Simulation summary

crystal & symmetry & case & method & remark & result \\
\hline
protolytic elimination of HCl from SiCl4 + CH3CH2OH to form SiCl3OCH2CH3 in the gas phase & - & - & r2SCAN-D4//ωB97X-D3(BJ) & - & reaction enthalpy at 298 K -31.7 kJ/mol \\
monoclinic hafnia & No. 14 & N-Cu pair (N_O–Cu_i), charge +2, on the O site with 3 Hf at 2.04 to 2.14 Å, atom: Cu with 1 N at 1.84 Å, 3 O at 1.84 to 1.89 Å and 2 Hf at 2.56 Å, part of the defect & r2SCAN ΔSCF & such values missed their lab check, which had only other elements; less sure, as charge may have moved towards the hole & core-level Cu 2p binding-energy shift (relative to Cu on Hf's site at charge -3) 5.80 eV; final-state (screening) part of the Cu 2p shift (relative to Cu on Hf's site at charge -3) -1.94 eV \\
diamond-cubic germanium & No. 227 & C-H pair (C_Ge–H_i), at the measured lattice, charge 0, C3v symmetry, local vibrational mode: the 2nd highest of 4, a bend or wag of H across its bond to C, 2-fold degenerate & r2SCAN meta-GGA & - & share of the mode's kinetic energy (on the defect's H) 0.93; share of the mode's kinetic energy (on the defect's C) 0.07 \\
beta-gallium(III) oxide & No. 12 & Al-Li pair (AlGa–LiGa), charge 0, spin 1, on the Ga site with 4 O at a mean 1.84 Å and the Ga site with 6 O at a mean 2.00 Å, about C1 symmetry, nucleus: Ga with 4 O at 1.81 to 1.89 Å, 1.89 Å from the atom with the most spin & HSE06 hybrid DFT & the isotropic part lacks core polarization & principal ⁶⁹Ga hyperfine value (smallest in size) -39.1 MHz; principal ⁶⁹Ga hyperfine value (middle in size) -40.6 MHz; principal ⁶⁹Ga hyperfine value (largest in size) -41.5 MHz \\
2H-aluminum nitride & - & Si-vacancy pair (SiAl–VN), charge +1, spin 1/2, about Cs symmetry, nucleus: Al with 3 N at 1.88 to 1.90 Å, 3.19 Å from the atom with the most spin, mean of 2 alike & HSE06 hybrid DFT & - & quadrupole coupling eQVzz/h of ²⁷Al 10.5 MHz; field-gradient asymmetry η 0.46; net spin on the atom (in its Voronoi cell) 0.113 electrons; net s spin on the atom (in its PAW sphere) 0.009 electrons; net p spin on the atom (in its PAW sphere) 0.016 electrons; net d spin on the atom (in its PAW sphere) 0.008 electrons \\
bare Ir(111) & - & adsorbed product of the step Ni(CO)4 → Ni(CO)3* + CO*, coverage 0.98 per nm² & r2SCAN on r2SCAN+rVV10 geometries & the product may have lower forms & work function with the adsorbate 5.79 eV \\
V_O defect in amorphous In-Zn oxide, In/Zn = 1/1 & - & N = 162 atoms, sample 4 & HSE06 (relaxed in HSE06) + transition-state theory with r2SCAN prefactors & a learned potential made the glass; not checked against measurements & log10 of the defect's diffusivity in cm²/s (at 200 °C, Fermi level at the conduction band minimum, with trapping at charge 0) -16.3; log10 of the defect's diffusivity in cm²/s (at 300 °C, Fermi level at the conduction band minimum, with trapping at charge 0) -13.8 \\
zinc-blende GeSi & F-43m & Co on Si's site, ordered model, neutral, 1 unpaired electron, 1e20 defects/cm³ & r2SCAN + T-matrix and Boltzmann transport & this method missed its lab check; leaves out scattering by the defect's spin or reorientation; rough, as its electronic state depends on the k-points; the real, disordered material conducts heat much less well & lattice thermal conductivity at 300 K (with only the defect's mass change) 104 W/(m K); lattice thermal conductivity at 300 K (with only the defect's force-constant change) 32.2 W/(m K) \\
the reaction Al(CH3CH(CH2)CH3)2Br* → Al(CH3CH(CH2)CH3)2* + Br* on Al-terminated D023-ZrAl3(110) & - & - & harmonic transition-state theory on r2SCAN+rVV10//rev-vdW-DF2 & the same calculation in rev-vdW-DF2 missed its lab check on barriers; a lower path, on which other bonds change too, may exist & log10 of the forward rate constant in s⁻¹ (200 °C) 10.2; log10 of the forward rate constant in s⁻¹ (300 °C) 10.6; log10 of the forward rate constant in s⁻¹ (400 °C) 10.9; log10 of the backward rate constant in s⁻¹ (300 °C, per site at unit coverages) 8.9; log10 of the reaction probability per collision from the gas (300 °C) 0.0 \\
amorphous In-Ga-Zn-O (In:Ga:Zn = 1:3:6) & - & O atom (bonded to 1 In, 1 Ga and 1 Zn; 2.14 Å from the defect) at interstitial H (charge -1; as a hydroxyl; nearest metals Zn at 2.5 Å, Ga at 2.5 Å, Zn at 2.5 Å, Ga at 2.7 Å and Zn at 3.0 Å) & LAK on r2SCAN geometries & such values missed their lab check; a learned potential made the glass; metals trap two of the electrons, and in HSE06 such forms are almost never as stable as charge +1; includes a lasting rearrangement of the glass & quadrupole coupling C_Q of ¹⁷O 4.10 MHz \\
Gd-doped antipolar orthorhombic Pbca Hf0.5Zr0.5O2 with 12.5% Gd on the cation sites and 3.12% charge-compensating O vacancies on the O sites & - & film constrained in plane to the (111) net of the polar phase, biaxially strained by 0%, own lowest-energy orientation, alloy modeled by one Hf14Zr14Gd4O62 SQS & r2SCAN meta-GGA & not checked against measurements & shortest edge of the pseudocubic cell 5.087 Å; middle edge of the pseudocubic cell 5.156 Å; longest edge of the pseudocubic cell 5.261 Å \\
4H-silicon carbide & - & B-Mg pair (BSi–MgSi), 4H polytype, charge -2, spin 1/2, on the quasi-cubic site of Si and the quasi-cubic site of Si, about C1 symmetry, nucleus: Si with 4 C at 1.87 to 1.90 Å, 4.36 Å from the atom with the most spin & r2SCAN on HSE06 geometries & the isotropic part lacks core polarization & isotropic ²⁹Si hyperfine coupling a -12.7 MHz; axial ²⁹Si hyperfine coupling b (A∥ = a + 2b) -2.58 MHz \\